Simulation summary

[r2SCAN+rVV10] orthorhombic germanium(II) sulfide (Pnma, #62): calculated Kane energy EP of the lowest direct interband transition = 0.13 eV
[r2SCAN+rVV10] bismuth sulfide bromide (BiSBr) (Pnma, #62): calculated Kane energy EP of the lowest direct interband transition = 0.02 eV, calculated offset of the absorption edge above Eg = 0.12 eV
[DFT-r2SCAN] CsGeSiH (P3m1, #156): calculated Kane energy EP of the lowest direct interband transition = 11.51 eV, calculated offset of the absorption edge above Eg = 0.02 eV
[r2SCAN+D4] 3R-molybdenum(IV) sulfide (R3m, #160): calculated Kane energy EP of the lowest direct interband transition = 2.75 eV, calculated offset of the absorption edge above Eg = 0.75 eV
[r2SCAN+rVV10] Ge2As2Te5 (P-3m1, #164): calculated Kane energy EP of the lowest direct interband transition = 3.22 eV, calculated offset of the absorption edge above Eg = 0.16 eV
[r2SCAN+rVV10] Li11Si6As5Te22 (C2, #5), gap: HSE06, wavelength: 589, thickness: 30: calculated Kane energy EP of the lowest direct interband transition = 0.08 eV
[r2SCAN+rVV10] PbBrCl3 (P-1, #2), gap: HSE06, wavelength: 589, thickness: 500: calculated Kane energy EP of the lowest direct interband transition = 0.00 eV
[r2SCAN+rVV10] MgZn2BN3 (P63mc, #186): calculated Kane energy EP of the lowest direct interband transition = 0.00 eV
[r2SCAN+D4] Li3YBi2Se2S4 (C2/m): calculated Kane energy EP of the lowest direct interband transition = 2.09 eV, calculated offset of the absorption edge above Eg = 0.19 eV
[r2SCAN+rVV10] Sn3TeSe5 (P31m, #157): calculated Kane energy EP of the lowest direct interband transition = 0.02 eV, calculated offset of the absorption edge above Eg = 0.49 eV
[DFT-r2SCAN] Li2CaTi2N4 (I41/acd, #142), gap: own, wavelength: 589, thickness: 500: calculated Kane energy EP of the lowest direct interband transition = 0.09 eV
[r2SCAN+rVV10] KMgSb (P4/nmm, #129): calculated Kane energy EP of the lowest direct interband transition = 0.00 eV
[r2SCAN+rVV10] tin niobate (SnNb2O6) (C2/c, #15): calculated Kane energy EP of the lowest direct interband transition = 0.34 eV
[r2SCAN+rVV10] Ga3SbTe2 (P3m1, #156): calculated Kane energy EP of the lowest direct interband transition = 2.28 eV
[r2SCAN+rVV10] ordered K0.5Na0.5BeF3 (P1, #1), gap: HSE06, wavelength: 589, thickness: 500: calculated Kane energy EP of the lowest direct interband transition = 0.23 eV
[DFT-r2SCAN] MgTa2O3N2 (Cmcm): calculated Kane energy EP of the lowest direct interband transition = 1.06 eV